Calculated properties

the study of adsorption in HSE06+D4 (starting from r2SCAN+rVV10's structures) run on (100) Zn₂BeTe₃ surface (Imm2, no. 44) finished: ΔE_ads(CO) at the HSE06-D4 level = -0.36 eV
r2SCAN+rVV10 run on GeSi₈C₉ (P6₃cm, no. 185) finished: mean atomic volume = 10.5 Å^3/atom
r2SCAN+rVV10 run on Mg4Ge2Te3 (P63/mmc) finished: ρ_calc = 4.82 g/cc, energy above the convex hull of competing phases = 127 meV atom⁻¹, crystal binding energy relative to isolated atoms = 3.16 eV per atom, DOS(EF) = 0.19 per eV per atom
the study of a defect (r2SCAN, against HSE06's band edges) run on ordered Al₂PI₁.₆₂₅Br₁.₃₇₅ (P1, no. 1), tellurium substitutional on iodine (TeI) finished: formation energy of the defect with the Fermi level at mid-gap, under growth conditions that favour it = 0.68 eV
r2SCAN+rVV10 run on Zn₂Al₂Te₅ (C2, no. 5) finished: calculated Eg = 2.11 eV
r2SCAN+U+rVV10 run on Na₃Cu(NO₃)₄ (R3̄, no. 148) finished: bulk modulus B = 43 GPa
r²SCAN run on (001) lead pyrotantalate surface (C2, no. 5) finished: valence band maximum below the vacuum level = 4.97 eV
r²SCAN run on K₂Zn₂HfSeS₄ (C2/c, no. 15) finished: bulk modulus B = 32 GPa
r2SCAN+rVV10 run on ordered Ga₀.₅Al₀.₅GeSe (R3m, no. 160) finished: ρ_calc = 4.59 g/cc, energy above the convex hull of competing phases = 18 meV atom⁻¹, crystal binding energy relative to isolated atoms = 3.89 eV per atom
r²SCAN run on CsRbSm2S4 (Pmma) (remark: 4f levels left out) finished: calculated Eg = 2.60 eV
r²SCAN run on (100) TlAg₁₆Ga₇B₈O₃₂ surface (I4̄, no. 82) (remark: perhaps lowered by a distortion) finished: surface formation energy = 1.23 J m-2
r2SCAN+rVV10 run on HgSe₃ (C2, no. 5) finished: formation energy per atom = -0.09 eV per atom